First-principles data

compound  symmetry  case  functional  remark  shortest distance from Zn to the nearest Zn [Å]  shortest distance from Zn to the nearest Si [Å]  shortest distance from Zn to the nearest Ni [Å]  shortest distance from Si to the nearest Si [Å]  shortest distance from Si to the nearest Ni [Å]  shortest distance from Ni to the nearest Ni [Å]
NiSi  Pnma  randomly placed Zn atoms on Si sites, 6.2 per 100 lattice sites, or 12% of the Si sites  PBEsol  a cell changed shape, which a film might not allow  2.57  2.51  2.30  2.53  2.19  2.51